{"compound": "MnFe14Si", "space_group": "Cmmm", "method": "DFT-r2SCAN", "E_form [eV per atom]": -0.03}
{"compound": "Hf3Ti3CoTe2", "space_group": "P-62m, no. 189", "method": "DFT-r2SCAN", "E_form [eV per atom]": -0.46}
{"compound": "CaS2", "space_group": "I4/mcm", "method": "DFT-r2SCAN", "E_form [eV per atom]": -1.57}
{"compound": "Rb2Sn2Ge2O7", "space_group": "P-3m1", "method": "DFT-r2SCAN", "E_form [eV per atom]": -1.82}
{"compound": "Rb4Bi3UTe8", "space_group": "R-3m, no. 166", "method": "r2SCAN+rVV10", "E_form [eV per atom]": -0.85}
{"compound": "Ag4GaSn", "space_group": "Imma, no. 74", "method": "DFT-r2SCAN", "E_form [eV per atom]": 0.05}
{"compound": "RbTmS2", "space_group": "R-3m", "method": "r2SCAN+rVV10", "E_form [eV per atom]": -2.18}
{"compound": "Ca4Pd3", "space_group": "C2/m, no. 12", "method": "DFT-r2SCAN", "E_form [eV per atom]": -0.57}
{"compound": "Li2CoF4", "space_group": "C2/m, no. 12", "method": "r2SCAN+U", "E_form [eV per atom]": -2.81}
{"compound": "LaPd2PtSi", "space_group": "I4mm, no. 107", "method": "DFT-r2SCAN", "E_form [eV per atom]": -1.02}
{"compound": "RbTl2TaSe4", "space_group": "I-42m", "method": "r2SCAN+rVV10", "E_form [eV per atom]": -0.90}
{"compound": "Pt9InSn2", "space_group": "P4/mmm", "method": "DFT-r2SCAN", "E_form [eV per atom]": -0.42}
{"compound": "Sc2Pd2Si3", "space_group": "Cmcm, no. 63", "method": "DFT-r2SCAN", "E_form [eV per atom]": -0.88}
{"compound": "In4GeSe4", "space_group": "Pa-3", "method": "r2SCAN+rVV10", "E_form [eV per atom]": -0.57}
{"compound": "LaTi2Ga4", "space_group": "I4/mmm, no. 139", "method": "DFT-r2SCAN", "E_form [eV per atom]": -0.55}
{"compound": "RhPd14Sn", "space_group": "Amm2", "method": "DFT-r2SCAN", "E_form [eV per atom]": -0.09}
{"compound": "La3SbS5Cl2", "space_group": "Cc, no. 9", "method": "r2SCAN+rVV10", "E_form [eV per atom]": -2.14}
{"compound": "In3GaSb4", "space_group": "I-42m, no. 121", "method": "r2SCAN+rVV10", "E_form [eV per atom]": -0.20}
{"compound": "Sr2Au6ZnSn", "space_group": "C2/m, no. 12", "method": "DFT-r2SCAN", "E_form [eV per atom]": -0.50}
{"compound": "CsLuHgTe3", "space_group": "Cmcm", "method": "r2SCAN+rVV10", "E_form [eV per atom]": -1.12}
{"compound": "KH2F3", "space_group": "C2/c, no. 15", "method": "DFT-r2SCAN", "E_form [eV per atom]": -2.19, "measured": "KH2F3 (phase not stated): formation enthalpy = -296.7 kcal/mol (298 K)"}
{"compound": "C18H22Br4Hg2S2", "space_group": "P-1, no. 2", "method": "r2SCAN+rVV10", "E_form [eV per atom]": -0.13}
{"compound": "KAgCoBr4", "space_group": "I-4, no. 82", "method": "r2SCAN+U+rVV10", "E_form [eV per atom]": -0.92}
{"compound": "LiIn2GaI4", "space_group": "P2/m, no. 10", "method": "r2SCAN+rVV10", "E_form [eV per atom]": -0.62}
{"compound": "Cs3NaZn2F9", "space_group": "P-3m1, no. 164", "method": "DFT-r2SCAN", "E_form [eV per atom]": -2.67}
{"compound": "Ni3As", "space_group": "Cmcm, no. 63", "method": "DFT-r2SCAN", "E_form [eV per atom]": -0.15}
{"compound": "LaPd2Zn", "space_group": "R-3m, no. 166", "method": "DFT-r2SCAN", "E_form [eV per atom]": -0.77}
{"compound": "AgCuSe", "space_group": "Cm", "method": "DFT-r2SCAN", "E_form [eV per atom]": -0.10}
{"compound": "C15H14Cl2CuN6O2", "space_group": "P-1, no. 2", "method": "r2SCAN+rVV10", "E_form [eV per atom]": -0.02}
{"compound": "CsRbSnTeS2", "space_group": "C2/m, no. 12", "method": "r2SCAN+rVV10", "E_form [eV per atom]": -1.05}
{"compound": "Ag2MgZr2F14", "space_group": "C2/m, no. 12", "method": "DFT-r2SCAN", "E_form [eV per atom]": -3.15}
{"compound": "CuZn2Ga8", "space_group": "P4/mmm", "method": "DFT-r2SCAN", "E_form [eV per atom]": 0.09}